{"formula": "Pb6S2SeTe3", "sg": "C2/m", "xc": "PBEsol", "Hill shear modulus [GPa]": 28.63, "polycrystalline Young's modulus (Hill) [GPa]": 72.23, "ν (Hill average)": 0.261, "longitudinal sound speed in the polycrystalline material [km/s]": 3.286, "transverse elastic wave velocity in the polycrystal [km/s]": 1.868}
{"formula": "PbSc2SnO6", "sg": "R3", "xc": "MACE-MPA-0+D3(BJ) (machine-learned potential)", "Hill shear modulus [GPa]": 57.30, "polycrystalline Young's modulus (Hill) [GPa]": 152.0, "elastic stiffness coefficient c11 [GPa]": 246.1, "elastic stiffness coefficient c12 [GPa]": 127.7, "elastic stiffness coefficient c13 [GPa]": 96.07, "elastic stiffness coefficient c33 [GPa]": 198.8}
{"formula": "NaBaBi", "sg": "F-43m", "xc": "PET-OMat-S (machine-learned potential)", "Hill shear modulus [GPa]": 7.83, "polycrystalline Young's modulus (Hill) [GPa]": 20.72, "elastic stiffness coefficient c11 [GPa]": 33.74, "elastic stiffness coefficient c12 [GPa]": 12.52, "elastic stiffness coefficient c44 [GPa]": 6.38, "ν (Hill average)": 0.324}
{"formula": "Zn5Al2S8", "sg": "I-4m2", "xc": "PET-OMat-S (machine-learned potential)", "Hill shear modulus [GPa]": 31.14, "polycrystalline Young's modulus (Hill) [GPa]": 79.04, "elastic stiffness coefficient c11 [GPa]": 102.8, "elastic stiffness coefficient c12 [GPa]": 23.24, "elastic stiffness coefficient c13 [GPa]": 45.14, "elastic stiffness coefficient c33 [GPa]": 81.36}
{"formula": "ordered ZnSi0.5Ge0.5N2", "sg": "Pc", "xc": "PET-MAD-S 1.6 (machine-learned potential)", "Hill shear modulus [GPa]": 112.2, "polycrystalline Young's modulus (Hill) [GPa]": 281.4, "highest zone-center phonon frequency of the computed cell [1/cm]": 860.2, "alloy formation enthalpy from the Pna21 parent compounds ZnSiN2 and ZnGeN2 [meV atom⁻¹]": 4.299, "ν (Hill average)": 0.254, "longitudinal sound speed in the polycrystalline material [km/s]": 7.844}
{"formula": "FeAs2", "sg": "Pnnm", "case": "pressurized to 2 GPa", "xc": "r²SCAN", "Hill shear modulus [GPa]": 130.8, "polycrystalline Young's modulus (Hill) [GPa]": 308.9, "ν (Hill average)": 0.180, "longitudinal sound speed in the polycrystalline material [km/s]": 6.603, "transverse elastic wave velocity in the polycrystal [km/s]": 4.122}
{"formula": "In5N3As2", "sg": "R3m", "xc": "PET-OMat-S (machine-learned potential)", "Hill shear modulus [GPa]": 26.69, "polycrystalline Young's modulus (Hill) [GPa]": 71.41, "elastic stiffness coefficient c11 [GPa]": 106.2, "elastic stiffness coefficient c12 [GPa]": 55.56, "elastic stiffness coefficient c13 [GPa]": 49.51, "elastic stiffness coefficient c33 [GPa]": 143.1}
{"formula": "Ba2Ag2SO3", "sg": "Fmmm", "xc": "MACE-MPA-0 (machine-learned potential)", "Hill shear modulus [GPa]": 29.53, "polycrystalline Young's modulus (Hill) [GPa]": 77.25, "highest zone-center phonon frequency of the computed cell [1/cm]": 482.6, "ν (Hill average)": 0.308, "longitudinal sound speed in the polycrystalline material [km/s]": 4.239, "transverse elastic wave velocity in the polycrystal [km/s]": 2.233}
{"formula": "MnFe2Co3Si6", "sg": "C2/m", "xc": "PET-OMat-S (machine-learned potential)", "Hill shear modulus [GPa]": 78.22, "polycrystalline Young's modulus (Hill) [GPa]": 209.6, "highest zone-center phonon frequency of the computed cell [1/cm]": 384.8, "alloy formation enthalpy from the P4/mmm parent compounds MnCoSi2 and FeCoSi2 [meV atom⁻¹]": -6.346, "ν (Hill average)": 0.340, "longitudinal sound speed in the polycrystalline material [km/s]": 6.963}
{"formula": "Mg2CuGaS4", "sg": "I-42m", "xc": "r²SCAN", "Hill shear modulus [GPa]": 26.71, "polycrystalline Young's modulus (Hill) [GPa]": 71.17, "elastic stiffness coefficient c11 [GPa]": 89.85, "elastic stiffness coefficient c12 [GPa]": 60.33, "elastic stiffness coefficient c13 [GPa]": 59.91}
{"formula": "AgRhS2", "sg": "R-3m", "xc": "SevenNet-l3i5 (machine-learned potential)", "Hill shear modulus [GPa]": 11.22, "polycrystalline Young's modulus (Hill) [GPa]": 32.14, "elastic stiffness coefficient c11 [GPa]": 93.43, "elastic stiffness coefficient c12 [GPa]": 54.47, "elastic stiffness coefficient c13 [GPa]": 68.58, "elastic stiffness coefficient c33 [GPa]": 191.1}
{"formula": "Sr2HfSe4", "sg": "I4/mmm", "xc": "SevenNet-l3i5 (machine-learned potential)", "Hill shear modulus [GPa]": 14.18, "polycrystalline Young's modulus (Hill) [GPa]": 38.95, "elastic stiffness coefficient c11 [GPa]": 97.19, "elastic stiffness coefficient c12 [GPa]": 22.48, "elastic stiffness coefficient c13 [GPa]": 32.06, "elastic stiffness coefficient c33 [GPa]": 95.20}
{"formula": "ZrSbSe", "sg": "Immm", "xc": "MACE-MPA-0 (machine-learned potential)", "Hill shear modulus [GPa]": 35.29, "polycrystalline Young's modulus (Hill) [GPa]": 90.35, "ν (Hill average)": 0.280, "longitudinal sound speed in the polycrystalline material [km/s]": 4.087, "transverse elastic wave velocity in the polycrystal [km/s]": 2.259, "Debye temperature Θ_D from the average sound velocity [K]": 262.1}
{"formula": "HfSnTe4", "sg": "I-4", "xc": "PET-OMAD-S (machine-learned potential)", "Hill shear modulus [GPa]": 7.06, "polycrystalline Young's modulus (Hill) [GPa]": 17.53, "elastic stiffness coefficient c11 [GPa]": 15.37, "elastic stiffness coefficient c12 [GPa]": 5.42, "elastic stiffness coefficient c13 [GPa]": 12.46, "elastic stiffness coefficient c33 [GPa]": 22.70}
{"formula": "Mg2Hg4TeSe5", "sg": "Cm", "xc": "PBEsol", "Hill shear modulus [GPa]": 13.50, "polycrystalline Young's modulus (Hill) [GPa]": 36.97, "highest zone-center phonon frequency of the computed cell [1/cm]": 282.8, "alloy formation enthalpy from the Imm2 parent compounds MgHg2Te3 and MgHg2Se3 [meV atom⁻¹]": 13.47, "ν (Hill average)": 0.370, "longitudinal sound speed in the polycrystalline material [km/s]": 3.150}
{"formula": "Fe2Pd3Ni", "sg": "C2/m", "xc": "EAM (force field)", "Hill shear modulus [GPa]": 51.29, "polycrystalline Young's modulus (Hill) [GPa]": 140.0, "ν (Hill average)": 0.365, "longitudinal sound speed in the polycrystalline material [km/s]": 4.860, "transverse elastic wave velocity in the polycrystal [km/s]": 2.242, "Debye temperature Θ_D from the average sound velocity [K]": 317.6}